DFT results

amorphous ternary oxide containing indium and zinc in a mole ratio of 1 to 3, Zn atom (bonded to 5 O at 1.96 to 2.16 Å), defect-free, melt-quenched sample 6 by HSE06 on r2SCAN geometries (remark: such values missed their lab check; a learned potential made the glass) => quadrupole coupling C_Q of ⁶⁷Zn 25.5 MHz
alpha-germanium selenide [Pnma], Sr_Ge defect by r2SCAN+rVV10 => Bader charge of the Sr atom (defect charge 0) 1.47 e
O_i near the a-HfO2/a-In3GaZn2O8 interface, within the a-In3GaZn2O8 film, 4.3 Å away from interface no. 2, (2 In, 2 Zn)-coordinated at net charge +2, (3 In, 1 Zn)-coordinated at net charge -2 by HSE (remark: one site in one model; the defect moves or rebonds away from this site; its depth differs with its charge; this method missed its lab check) => isotropic O-17 hyperfine coupling of the atom with the most spin (charge state +2) -45.9 MHz
c-BAs, boron-site zinc, global-minimum configuration found for each charge state by DD-r2SCAN (remark: not checked against measurements) => relaxation volume (charge -1, Fermi level at the valence band top) 14.2 Å³, relaxation volume (charge -1, Fermi level at the conduction band bottom) 15.3 Å³, slope of the formation energy with tensile biaxial strain in the (001) plane (charge -1, Fermi level at the valence band top) -198 meV/%, slope of the formation energy with tensile strain under uniaxial stress along [110] (charge -1, Fermi level at the valence band top) -97 meV/%
gaseous SbCl2(NEtMe), name: dichloro(ethylmethylamido)antimony by ωB97M-V//ωB97X-D3(BJ) => Sb 5p share of the extra electron's orbital in the relaxed anion 73 %, N 2p share of the extra electron's orbital in the relaxed anion 12 %, Cl 3p share of the extra electron's orbital in the relaxed anion 10 %, root-mean-square radius of the extra electron's orbital in the relaxed anion 2.0 Å
Cl_O in amorphous Ga-Zn oxide (Ga:Zn = 2:1), O site, first coordination shell in the undefected structure: 2 Ga (1.82, 1.84 Å) + 1 Zn (1.95 Å) by HISS (remark: a learned potential made the glass; not checked against measurements; one site in one model; one of its charges may have a lower form; includes a lasting rearrangement of the glass) => transition level below conduction band (+1/-1) -0.46 eV
reconstructed C54 TiSi2(001) slab with 5.1 S per nm² adsorbed, reaction 1/2 S2(g) → S(surface), simulation cell with a 1.57 nm² cross-section parallel to the surface by rev-vdW-DF2//r2SCAN+rVV10 (remark: not checked against measurements; a rebuilt layer, which a real surface needn't reach) => mean reaction energy (from zero up to this coverage) -2.72 eV, mean reaction energy (from 3.8 per nm² up to this coverage) -2.64 eV
α-alumina [R-3c], La_Al–Zr_Al pair, lowest-energy configuration for each charge state by HSE (remark: the supercell may bias an open shell's anisotropy; not checked against measurements) => transition level above the valence band top at a hydrostatic volume change of -1.5% (+1/0) 6.199 eV, transition level above the valence band top at a hydrostatic volume change of +1.5% (+1/0) 6.101 eV, transition level above the valence band top at -2% biaxial strain in the (001) plane (+1/0) 6.287 eV, transition level above the valence band top at +2% biaxial strain in the (001) plane (+1/0) 5.786 eV, transition level above the valence band top at -1% strain under uniaxial stress along [100] in the most favourable orientation (+1/0) 6.172 eV, transition level above the valence band top at +1% strain under uniaxial stress along [100] in the most favourable orientation (+1/0) 6.085 eV
beta-Ga2O3 [C2/m], Fe on Ga's site, octahedral Ga site, charge +1, 2 unpaired electrons, no free-carrier scattering, 1e20 defects/cm³, averaged over directions by PBEsol (partly with r2SCAN force constants) + T-matrix and Boltzmann transport (remark: the same calculation in r2SCAN missed its lab check on dopants that give free carriers; the defect's scattering is probably a little low; leaves out scattering by the defect's spin or reorientation; the change in the bonds probably reaches beyond the atoms calculated; sensitive to a small gap between the defect's levels) => lattice thermal conductivity at 300 K (with only the defect's force-constant change) 16.1 W/(m K)
Al3O3N (amorphous), one Kr atom, at one cell's bottleneck, in a ring of 5 Al, 3 N and 2 O atoms, centred 1.85 Å from the nearest atom of the undisturbed glass, closest contact Kr to Al 2.33 Å by r2SCAN on r2SCAN+rVV10 geometries (remark: not checked against measurements; a learned potential made the glass; bonds of the glass change; a lower path may be missing) => barrier to permeation (highest point of the easiest path through the glass, relative to the free gas) 8.18 eV, barrier to diffusion (highest point of the easiest path through the glass, relative to the lowest site) 4.99 eV
a single Mo adatom on two layers of pseudomorphic W on Ru(0001) by transition-state theory on PBEsol (remark: not checked against measurements; the search for paths was incomplete; probably depends on the cell's size; the added element's arrangement is assumed; the prefactor is assumed, and may be tenfold off) => rate per path of hopping in the second easiest direction (25 °C) 4.6e+09 s⁻¹, rate per path of hopping in the second easiest direction (100 °C) 2.5e+10 s⁻¹, rate per path of hopping in the second easiest direction (250 °C) 1.8e+11 s⁻¹, rate per path of hopping in the second easiest direction (400 °C) 5.8e+11 s⁻¹
gas-phase silyl-transfer TS leading from the reactants HfF4 and SiHCl3 to the products Hf(SiCl3)F3 and HF, along the singlet reaction coordinate by ωB97X-D3(BJ) => Hf-F distance (breaking bond) 2.23 Å, Hf-F Mayer bond order (breaking bond) 0.37, H-Si distance (breaking bond) 1.98 Å, H-Si Mayer bond order (breaking bond) 0.29, Hf-Si distance (forming bond) 2.89 Å, Hf-Si Mayer bond order (forming bond) 0.37
cubic yttrium oxide, Al_Y–O_i pair, charge +2, C1 symmetry, atom: the defect's Al, with 5 O as neighbours by r²SCAN => single-atom (Einstein) wavenumber (stiffest axis, with all other atoms held) 503 cm-1, single-atom (Einstein) wavenumber (middle axis, with all other atoms held) 432 cm-1, single-atom (Einstein) wavenumber (softest axis, with all other atoms held) 370 cm-1
CaMgSi2O6 (amorphous), one triplet O2 molecule, lowest-energy site in one cell, centered 2.24 Å from the nearest atom of the pristine glass, shortest O–O contact 2.48 Å by r2SCAN+rVV10 (remark: not checked against measurements; a learned potential made the glass; the search can miss sites where the gas takes an electron or reacts) => solution energy (from the free gas, negative if bound) 0.23 eV, zero-point correction to the solution energy 0.05 eV
CH3CHC adsorbed on Ir(100) by r2SCAN+rVV10//rev-vdW-DF2 (remark: the same calculation in rev-vdW-DF2 missed its lab check) => formation energy (against CH4(g) and H2(g)) 1.87 eV
Si0.5Ge0.5(100), with OH on each dimer's Si and H on its Ge, on alternate sides of the row, band of the antisymmetric deformation of CH3 bonded to Si (6 modes per cell) at the reacting site after the step O-H* + SiMe3(NMe2) → O-SiMe3* + HNMe2, 1.2 nm² cell by r2SCAN+rVV10 (remark: not checked against measurements; one random arrangement of the alloy; the product may have lower forms) => infrared intensity (per cell, field normal to the surface) 11 km/mol
(101) surface of α-cristobalite SiO2 with 4.9 Q³ silanols/nm², band of the Si-O stretch of OH bonded to Si (mixed with the bend of OH bonded to Si; motion of the slab's own bonds; 8 modes per cell) at the reacting site after the step O-MoOCl3* + H2O → O-MoOCl2(OH)* + HCl (earlier: MoOCl4 binds at O-H and loses Cl as HCl), cell covering 1.6 square nanometres by rev-vdW-DF2 (remark: the product may have lower forms) => mean length of the stretching bonds 1.645 Å
amorphous In-Ga-Zn-O (In:Ga:Zn = 3:2:1), O atom (bonded to 3 In at 2.11 to 2.20 Å), defect-free, melt-quenched sample 8 by r²SCAN (remark: such values missed their lab check; a learned potential made the glass) => quadrupole coupling C_Q of ¹⁷O 5.44 MHz, field-gradient asymmetry η 0.32
boron nitride [F-43m], Ag_i defect, using elemental reference phases for the atomic chemical potentials by rev-vdW-DF2 with HSE06 band edges (remark: a lower state may be missing; not converged with the cell's size; the guest may have taken a host atom's site; not checked against measurements) => formation energy with Fermi level in mid gap 19.35 eV, most stable charge with Fermi level in mid gap 1 e
diamond cubic silicon [Fd-3m], Ge_Si–N_Si pair, spin magnetic moments of 1 and 0 μB in charge states 0 and -1, respectively by DD-r2SCAN (remark: such values missed their lab check) => relaxation energy (charge 0, from the geometry of charge -1) 0.30 eV, Huang Rhys factor (charge 0, from the geometry of charge -1) 17, effective phonon energy (charge 0, along the 0/-1 configuration coordinate) 18 meV, relaxation energy (charge -1, from the geometry of charge 0) 0.21 eV, Huang Rhys factor (charge -1, from the geometry of charge 0) 13, effective phonon energy (charge -1, along the 0/-1 configuration coordinate) 17 meV
amorphous In-Ga-Zn-O (In:Ga:Zn = 5:1:6), In atom (with a share of the trapped electrons; neighbours O at 2.10, 2.13, 2.22 and 2.27 Å; nearest metal Zn at 2.84 Å; 2.43 Å from the defect) at an O vacancy holding one H (charge -1; as H on metal; the missing O was bonded to 1 In and 2 Zn; nearest metals Zn at 1.9 Å, Zn at 2.0 Å, In at 2.4 Å, In at 2.7 Å and Zn at 2.8 Å) by LAK ΔSCF on r2SCAN geometries (remark: not checked against measurements; a learned potential made the glass; metals trap two of the electrons, and in HSE06 such forms are almost never as stable as charge +1; without the cell's charged background, about 0.2 eV higher per unit of positive charge) => core-level In 3d binding-energy shift (relative to its element's mean in the defect-free film) -0.11 eV
C/Co(0001) (ferromagnetic), C at its most stable site, 2.1 atoms/nm² by rev-vdW-DF2 => height of C above the clean surface's top atoms 1.01 Å, distance from C to the nearest Co 1.78 Å, Bader charge of C -0.57 e, change in the slab's magnetic moment -2.0 μB
amorphous In-Ga-Zn oxide (In:Ga:Zn = 2:1:3), O atom (bonded to 2 In and 1 Zn; to 3 In and 1 Zn without the defect; 1.62 Å from the defect) at interstitial H (charge -1; as a hydroxyl; nearest metals Zn at 2.6 Å, Zn at 2.6 Å, In at 2.6 Å, In at 2.8 Å and In at 2.8 Å) by HSE06 on r2SCAN geometries (remark: such values missed their lab check; a learned potential made the glass; it may ionize in a larger cell; metals trap two of the electrons, and in HSE06 such forms are almost never as stable as charge +1; includes a lasting rearrangement of the glass) => quadrupole coupling C_Q of ¹⁷O 3.72 MHz
Br/Ge(100) at a coverage of 1.6 nm⁻² (substrate initially bare with p(2×2) buckled dimers), recoil ejection of GeBr from the surface, entire GeBr fragment knocked perpendicularly away from the surface, initially held by 3 Ge–Ge bonds with its Ge atom 2.18 Å lower than the highest atom, lateral cell area 1.28 nm², 0 K by r²SCAN (remark: Bader's method divides the host's own bonds unreliably) => Bader charge of the kicked Ge (before the kick) 0.37 e, mean Bader charge of the Ge bonded to it (before the kick) 0.08 e